elemental ruthenium (Ru) [P63/mmc], cleavage along a (0001) plane doped with Mg at Ru sites, 3.95 Mg per nm² or 1 per 4 primitive cells of the plane, neutral cell, cut between atomic planes 2.13 Å apart
functional: RPBE on rescaled r2SCAN geometries
remark: the same calculation in r2SCAN missed its lab check
change in relaxed ideal work of fracture per Mg atom (energy at the new surface minus that in the bulk, negative if embrittling): -1.38 eV
relative shift of the relaxed separation work from the pure-crystal value: -17.6 %